interstitial F in a stack of amorphous Al2O3 between Ru(0001) electrodes, 8.2 Å from the electrode's outer plane at interface 1, in the amorphous Al2O3, 10.5×10¹³ per cm²
functional: DFT-r2SCAN
remark: one site in one model
q at E<sub>F</sub> of the electrode: -1 e
number of electrons the electrode gains from the defect, from Bader analysis: -0.31
Bader charge of the F atom: -0.93 e
d(F–Al), shortest bond of the F atom: 1.790 Å